Computed values

HSE gives ordered Hf0.5Zr0.5Se1.5S0.5 in No. 156 a calculated Eg^dir of 1.86 eV, a calculated band gap including spin-orbit coupling of 0.88 eV, a mass density of 5.39 g/cm^3 and a decomposition energy (negative if stable) of 3 meV per atom.

r²SCAN gives the (112) surface of NiPd4 in I4/m a surface formation energy of 1.84 J/m2.

r²SCAN gives a (111)-oriented surface of BeBCN3 in No. 20 (remark: may be polar) a surface formation energy of 2.84 J/m2.

r²SCAN gives a (103)-oriented surface of NbMnCo in No. 74 a WF of 4.37 eV.

r2SCAN+rVV10 gives a neutral missing Ba atom (V_Ba) in Ba2SrAs4 in No. 43 a M_tot(with vacancy) − M_tot(pristine) of 0.00 Bohr magnetons.

r²SCAN predicts that CdB4O7 in No. 31 has a B0 of 132 GPa.

r2SCAN+U ΔSCF, scaled to measurement predicts that NaGdSi2N4 in Pca21 has an estimated position of the lowest-energy 4f–5d absorption of trivalent cerium of 2.68 eV.

r²SCAN predicts that Ni5CdB4 in No. 12 has a net magnetization of 0.00 Bohr magnetons per atom.

r²SCAN gives Zr10ON10 in R3m a weighted surface energy of the Wulff shape of 0.63 J/m2, a relative area of the most exposed facet family in the Wulff construction of 79 %, a flatness of the Wulff polyhedron of 7.62, a degree of elongation of the equilibrium particle shape of 1, a Wadell sphericity of the Wulff polyhedron of 0.51 and an E_f of a 5 nm nanoparticle of -1.887 eV/atom.

r2SCAN+rVV10 predicts that a (130)-oriented surface of BaPtSe2 in No. 63 has a surface formation energy of 0.61 J/m2.

r²SCAN predicts that Mg3ScHf8Ti4N16 in No. 139 has a B0 of 254 GPa.

r²SCAN gives TaSiAs in Pnma a net magnetization of 0.00 Bohr magnetons per atom.